Calculated properties

Q: What does DFT-HSE06 give for a Si dangling bond back-bonded to three O atoms near the SiO₂/Si(001) interface (at a depth of 3.1 Å in amorphous SiO₂ from interface 1) (remark: one site in one model; shallow levels aren't counted)?
A: The most stable defect charge state with the Fermi energy at the top of the silicon valence band is 1 e and the stable charge q with the Fermi energy at the bottom of the Si conduction band is 0.00 e.